crystal  space group  case  method  remark  ionization potential (IP) [eV]
sodium niobate(11-20) surface  #161  5.4 Å thick film  DFT (LDA)  -  5.94
In3Al2GaS3Se3  -  free-standing 2D crystal  DFT-r2SCAN  doubtful  5.91